GGA-PBEsol gives Nb4Mo2Si3Ge [Amm2] a polycrystalline longitudinal sound velocity of 6.941 km s⁻¹, a vt (polycrystal) of 3.951 km s⁻¹ and a Debye temperature from elastic constants of 526.8 K. HSE gives an In4Ni3(001) slab [C2/m] (d_slab = 9.8 Å) a theoretical energy band gap of 0.00 eV. HSE gives Co substituting for Mn in Rb2MnSe2 [Ibam] (1 in 6) (remark: not the ground state) a theoretical width of the largest electronic gap close to EF of 2.600 eV, a theoretical gap between the highest occupied and lowest unoccupied levels of 2.600 eV, a total spin moment ms of the cell of 28 μB and a largest on-site spin moment of 4.524 μB. GGA-PBEsol predicts that AlAs2Ga3Sb2 [Amm2] has an E_f of -0.20 eV atom⁻¹. MS0 predicts that an AuO(110) slab [I41/a] (d_slab = 9.6 Å) has an IP of 6.26 eV. r²SCAN gives a MgS2Zn(001) slab [Pnma] (d_slab = 20.6 Å) an IP of 5.90 eV. r²SCAN gives an Al2CO(110) slab [I-42d] (d_slab = 4.7 Å) a surface energy per unit area of 2.17 J/m². optB88-vdW gives Hf substituting for Zr in ZrPd3Ge2 [Pmc21] (1 in 4) an electronic density of states near the Fermi level (within about 0.4 eV) of 0.552 states/eV per atom. r²SCAN predicts that Pd_Cu (site 1 of 3) in Cu3NiSi4Zr2 [P-4m2] (1/12 substitution) has a substitutional energy of -0.49 eV. HLE16 gives a 2D sheet of F6MgMo [C2/m] (number of layers: 1) a net magnetization of 0.25 μ_B/atom. GGA-PBEsol gives Pb substituting for In in ZnInAlTe4 [I-4] (1 in 8) (remark: doubtful: the moment doesn't fit the electron count, so bands are partly filled on this k-mesh) a theoretical width of the largest electronic gap close to EF of 0.504 eV and a theoretical gap between the highest occupied and lowest unoccupied levels of 0.000 eV. LDA predicts that a Cu7Pd2(11-20) slab [P-31m] (d_slab = 6.8 Å) has a theoretical energy band gap of 0.00 eV. r²SCAN predicts that a film with its surfaces parallel to the (100) planes of AlPt8 (~8 Å thick ({110} of the parent cubic lattice), outermost Pt replaced by Pd) has an electron work function of 4.70 eV. HSE03 predicts that Ga2NbV2 [C2/m] has an electronic density of states near the Fermi level (within about 0.2 eV) of 0.421 states/eV per atom. r²SCAN predicts that a Pt5Rh2(001) slab [C2/m] (d_slab = 6.1 Å) has an average distance from each atom to its closest neighbor of 2.642 Å, a slab thickness between the outermost nuclei of 4.887 Å and a shortest interatomic distance d_min of 2.592 Å. r²SCAN gives a BaF2Sr(11-20) slab [R-3m] (d_slab = 6.6 Å) a surface energy per unit area of 0.41 J/m². r2SCAN+SOC gives In_Ga in AuGa2La [R-3m] (1/16 substitution) an electronic density of states near the Fermi level (within about 0.4 eV) of 0.433 states/eV per atom. MACE-MPA-0 (machine-learned potential) gives Al2FeMn [Fm-3m] (remark: without LO-TO splitting) a highest-frequency Γ mode without LO–TO splitting of 252 cm⁻¹. r2SCAN-L gives a neutral V vacancy (site 2 of 3) in V3W3N4 [P4mm] (40-atom cell) an electronic density of states near the Fermi level (within about 0.4 eV) of 0.498 states/eV per atom. mBEEF gives V_Y (q = 0) in In6LaY2 [P6/mmm] (27 atoms/cell) an electronic density of states near the Fermi level (within about 0.4 eV) of 0.539 states/eV per atom. HSE06+D3(BJ) gives a 2D sheet of O5SeU [P21/m] (number of layers: 1) a theoretical energy band gap of 4.36 eV. GGA-PBEsol predicts that CaFeNiAs2 [I-4m2] (remark: not the ground state) has an E_f of -0.63 eV atom⁻¹. r²SCAN predicts that Y_Fe (q = 0) (site 1 of 2) in Fe6Ga6Y [Immm] (26 atoms/cell) has an electronic density of states near the Fermi level (within about 0.4 eV) of 0.533 states/eV per atom, a spin polarization P close to the Fermi level of -20.40 %, a total spin moment ms of the cell of 23.21 μB and a largest on-site spin moment of 2.716 μB. GGA-PBEsol gives a film with its surfaces parallel to the (110) planes of Al3Pt2Rh (thickness ≈ 8 Å, Cu substituted for the outermost Al) an average distance from each atom to its closest neighbor of 2.536 Å, a thickness d from the bottommost to the topmost atom of 6.091 Å and a shortest interatomic distance between a substituted site and the remainder of the film of 2.600 Å. r2SCAN+rVV10 gives Co8Fe3Ir3 [Cmmm] an electronic density of states near the Fermi level (within about 0.4 eV) of 0.734 states/eV per atom, a spin polarization P close to the Fermi level of -46.80 % and a largest on-site spin moment of 3.123 μB. HSE gives the (100) surface of GaAl2BN4 [I-4] (10.6 Å film) (remark: doubtful: it includes the strain energy of another functional's geometry) a surface energy per unit area of 5.15 J/m². GGA-PBEsol predicts that V_N (q = 0) (site 3 of 5) in Al3Ga2N5 [R3m] (40-atom host supercell, chemical potentials taken from the elemental phases) has a formation enthalpy of 3.72 eV. r2SCAN+rVV10 gives an Ir3Mn(111) slab [Pm-3m] (d_slab = 6.5 Å) an electronic density of states near the Fermi level (within about 0.2 eV) of 1.112 states/eV per atom, a spin polarization P close to the Fermi level of 32.25 % and a largest on-site spin moment of 4.054 μB. r²SCAN gives Na_i (q = 0) in Cl6LaNa3 [R-3] (30 atoms/cell) a theoretical width of the largest electronic gap close to EF of 5.595 eV and a theoretical gap between the highest occupied and lowest unoccupied levels of 0.000 eV. GGA-PBEsol predicts that AsCa4Cs4PSb2 [I4mm] has a vt (polycrystal) of 1.661 km s⁻¹ and a Debye temperature from elastic constants of 163.4 K. GGA-PBEsol predicts that O5SrZn4 [C2/m] (remark: doubtful) has a hole effective mass mh* harmonically averaged over directions of 0.875 m_0. r²SCAN gives Zn_Ta in wolframite-type GaO4Ta [P2/c] (1/4 substitution) a total spin moment ms of the cell of 3 μB and a largest on-site spin moment of 0.757 μB.